DFT-HSE06 run on ScBN2 (P3m1), (11-20) surface, 6.1 Å film finished: calculated E_g = 1.94 eV
HSE03 run on Ca8InMg2 (100) (No. 44), thickness t = 8.2 Å (remark: doubtful: it includes the strain energy of another functional's geometry) finished: E_surf = 0.53 J m-2
DFT-PBEsol run on Fe13Ge3 (Pm-3m), Cu substituting for Ge, 1 in 6 finished: ΔE_sub = 1.35 eV
DFT-r2SCAN run on HfTaV2Ge2 (P4mm), Sc substituting for Hf, 1 in 4 finished: ΔE_sub = -0.10 eV
r²SCAN+SOC run on La6P5S (No. 12), Hf replacing La (site 2 of 2), substitution level 1/18 (remark: doubtful: it includes the strain energy of another functional's geometry) finished: ΔE_sub = 1.85 eV
r²SCAN+D3(BJ)-ATM run on InGa3S4 (R3m), neutral S vacancy (site 2 of 4), 32-atom cell, from the pure elements finished: formation energy = 2.22 eV
DFT-r2SCAN run on Ba3Ge16Ir4 (No. 69) finished: cell length a = 9.273 Å, lattice parameter b = 9.274 Å, unit-cell edge length c = 22.39 Å
vdW-DF3-opt2 run on PbSr2 (110) (No. 62), thickness t = 9.1 Å (remark: doubtful: it includes the strain energy of another functional's geometry) finished: E_surf = 0.66 J m-2
PBEsol+D3(BJ) run on AgIn2NaTe4 (100) (No. 121), thickness t = 6.4 Å (remark: doubtful: it includes the strain energy of another functional's geometry) finished: E_surf = 0.78 J m-2
DFT-r2SCAN run on CaPt2 (No. 194), neutral vacancy on the Pt sublattice (site 1 of 2), calculated in a cell of 36 atoms finished: density of electronic states g(E) within roughly 0.4 eV on either side of the Fermi level = 0.484 states/eV per atom
DFT-r2SCAN run on Ti5Co4Al (P4/mmm) (remark: doubtful: it relaxed to a cell whose proportions differ from the given one's by over 8%) finished: enthalpy of formation = -0.42 eV atom⁻¹
PET-OMAD-S (machine-learned potential) run on BeNa2Se4Sn (No. 121) finished: atomic volume = 26.0 Å³ per atom
DFT-HSE06 run on BiInN2Sc4 (11-20) (No. 187), thickness t = 4.9 Å finished: density of electronic states g(E) within roughly 0.2 eV on either side of the Fermi level = 0.638 states/eV per atom
DFT-HSE06 run on CN3Nb4Ta4 (No. 156), neutral C on the N site (site 3 of 3), calculated in a cell of 48 atoms finished: density of electronic states g(E) within roughly 0.4 eV on either side of the Fermi level = 0.339 states/eV per atom
DFT-HSE06 run on Pd2Sc2Sn (No. 127) finished: atomic volume = 19.0 Å³ per atom
PBEsol+DMFT run on Ca4FeO5 (001) (No. 87), thickness t = 9.4 Å finished: largest long-lived d-shell local moment in the paramagnetic state = 3.880 μB, largest unscreened (instantaneous) d-shell local moment = 3.896 μB
HISS run on IrIn5 (Pmma), neutral In vacancy (site 1 of 4), 24-atom cell finished: density of electronic states g(E) within roughly 0.4 eV on either side of the Fermi level = 0.367 states/eV per atom
r²SCAN+D3(BJ)-ATM run on SSe7Sn3Ta (No. 6), neutral vacancy on the Se sublattice (site 3 of 7), calculated in a cell of 24 atoms finished: density of electronic states g(E) within roughly 0.4 eV on either side of the Fermi level = 0.310 states/eV per atom
DFT-r2SCAN run on MnNi3S4 (No. 215) finished: cell length a = 5.107 Å
DFT-HSE06 run on Rh8AlGa7 (R3) (remark: doubtful: it includes the strain energy of another functional's geometry) finished: energy of mixing ΔE_mix (reference states: RhAl and RhGa, both in space group P213) = -0.376 meV per atom
DFT-HSE06 run on AlCV2 (11-20) (No. 160), thickness t = 4.3 Å finished: E_vac − E_F = 4.10 eV
HSE06+D3 run on CdClI (No. 11), ultrathin sheet, 2L finished: valence band maximum below the vacuum level = 7.07 eV
DFT (LDA) run on AlNi5 (No. 59) (remark: doubtful: it includes the strain energy of another functional's geometry) finished: enthalpy of formation = -0.30 eV atom⁻¹
DFT-PBEsol run on AgCo2Cu (11-20) (No. 166), thickness t = 7.7 Å finished: density of electronic states g(E) within roughly 0.2 eV on either side of the Fermi level = 1.063 states/eV per atom, near-E_F spin polarization = -67.67 %, highest spin moment of any atom = 1.820 μB